DFT results

Formula; Space group; Functional; Energy of formation [eV/atom]; experiment
Pt2Se3Tl; No. 164; r2SCAN+rVV10; -0.50; -
3R-S2Ta; No. 160; r2SCAN+rVV10; -1.21; S2Ta (phase not stated): formation enthalpy -354 kJ/mol (298.15 K)
Al4Ni15V; No. 123; DFT-r2SCAN; -0.40; -
Fe2LiN3Sr2; No. 15; DFT-r2SCAN; -0.70; -
B2CRh2Y; No. 139; DFT-r2SCAN; -0.67; -
CuBS2; I-42d; r2SCAN+rVV10; -0.47; -
LiMnRbTe2; No. 119; r2SCAN+rVV10; -1.06; -
GaNiSi5Y2; No. 38; DFT-r2SCAN; -0.50; -
half-Heusler AlLiSi; -; DFT-r2SCAN; -0.25; -
Nd2PdRu3; No. 166; DFT-r2SCAN; -0.33; -
B2Ru2Si; No. 65; DFT-r2SCAN; -0.08; -
Cu2K2S4Th; No. 12; DFT-HSE06; -1.40; -
Fe-langasite Fe3O14SbSi2Sr3; -; r2SCAN+U+rVV10; -2.59; -
2H-BaCoO3; -; DFT-r2SCAN; -2.05; -
AsZn; No. 61; HSEsol; -0.21; -
RuTmZn; No. 62; DFT-r2SCAN; -0.37; -
wurtzite MgO; -; DFT-HSE06; -2.71; MgO (fcc, Fm-3m): formation enthalpy -143.84 kcal/mol (298 K)
AlCZr2 MAX phase; No. 194; DFT-r2SCAN; -0.74; -
B2 CaTl; -; r2SCAN+rVV10; -0.54; formation enthalpy -163.2 kJ/mol
Zr3InN; Cmcm; DFT-r2SCAN; -1.06; -
HfO8Zr3; No. 2; DFT-r2SCAN; -3.76; -
calcium-ferrite-type CaGa2O4; -; DFT-r2SCAN; -2.44; -
Y3FeO6; R-3; r2SCAN+U; -3.38; -
SSbSc2; No. 166; DFT-r2SCAN; -1.55; -